First-principles data

compound; symmetry; method; CBM effective mass [m_0]
InNbO3; R-3; r2SCAN+rVV10; 2.12
YHS; P-6m2; r2SCAN+D4; 0.31
In2AsP; P3m1; DFT-r2SCAN; 0.07
MgTiNi2Bi2; I-42d; r2SCAN+rVV10; 1.11
TaMoSe3Cl; P3m1; r2SCAN+D4; 0.83
LaSnSbO6; P312; DFT-r2SCAN; 0.47
MgZnO2; I4_1/amd; DFT-r2SCAN; 0.31
CaAgP; P63/mmc; r2SCAN+rVV10; 0.44
CsKP3; Fmmm; DFT-r2SCAN; 0.72
CsCd4Sb2I3; P-4m2; r2SCAN+rVV10; 0.18
ScOI; P4/nmm; r2SCAN+rVV10; 2.18
KCd4P3; R-3m; DFT-r2SCAN; 0.10
Mg2SbI; R-3m; r2SCAN+rVV10; 0.24
NaSbS2; Cc; r2SCAN+rVV10; 0.35
BPS4; I222; DFT-r2SCAN; 1.18
TlIn2Cl3; Cmcm; DFT-r2SCAN; 0.36